[r²SCAN] TiCo2Al5 (I4/mmm), (101) surface: work function = 4.58 eV
[r²SCAN] hexagonal Ge2Nb3 (P63/mcm), (10-10)-oriented surface: work function = 4.63 eV
[r²SCAN] orthorhombic CoNiU (Imma), (010)-oriented surface: work function = 3.79 eV
[r²SCAN] HoRh2Sn (I4/mmm), (301) surface: work function = 3.37 eV
[RPBE] monoclinic B2Ni5 (C2/c), (20-1)-oriented surface, spin-paired calculation: work function = 4.98 eV
[r²SCAN] hexagonal BNb5Si3 (P63/mcm), (10-10)-oriented surface: work function = 4.63 eV
[r²SCAN] orthorhombic BaIn2 (Imma), (011)-oriented surface: work function = 2.70 eV
[r²SCAN] tetragonal B2Co2Ta (I4/mmm), (116)-oriented surface, spin-paired calculation: work function = 4.49 eV
[r2SCAN+rVV10] rhombohedral N3Sn2Ti5 (R-3m), (10-14)-oriented surface: work function = 3.68 eV
[r²SCAN] hexagonal FeSb2Y6 (P-62m), (10-10)-oriented surface: work function = 3.06 eV
[r²SCAN] ZrPdAs (Pmmn), (010) surface: work function = 4.31 eV
[r²SCAN] monoclinic Cu3Pd4 (C2/m), (421)-oriented surface: work function = 4.88 eV
[r²SCAN] orthorhombic Bi2Ca3O (Pbam), (110)-oriented surface: work function = 2.64 eV
[LDA] hexagonal ordered Sc1.5Ga0.5N (P63/mmc), (10-10)-oriented surface: work function = 3.25 eV
[r2SCAN+rVV10] ScVSi (P4/nmm), (001) surface: work function = 2.89 eV
[r²SCAN] tetragonal SiTeY2 (I41/amd), (100)-oriented surface: work function = 3.88 eV
[r²SCAN] LaSnH (Cmcm), (131) surface: work function = 3.24 eV
[r²SCAN] monoclinic HfN6Ta3 (P21/m), (20-1)-oriented surface: work function = 4.00 eV
[r2SCAN+rVV10] rhombohedral Ge2MgTe4 (R-3m), (0001)-oriented surface: work function = 5.16 eV
[GGA-PBEsol] La6Ir2Pt (P-31m), (2-1-12) surface: work function = 2.90 eV
[RPBE] La2Pd4Zn5 (Fmmm), (102) surface: work function = 3.63 eV
[r²SCAN] orthorhombic BFeW (Pnma), (102)-oriented surface: work function = 4.90 eV
[GGA-PBEsol] NiAs-type AsTi (P63/mmc), (10-12)-oriented surface: work function = 4.12 eV
[r2SCAN+rVV10] orthorhombic Li2O3Ta (Immm), (001)-oriented surface: work function = 2.35 eV